Computed values

Calculations on Nb4AlC3 MAX phase with PBE yield a lattice parameter a of 3.145 Å and a cell length c of 24.28 Å. Experimentally, it has a = 3.13, c = 24.12 Å.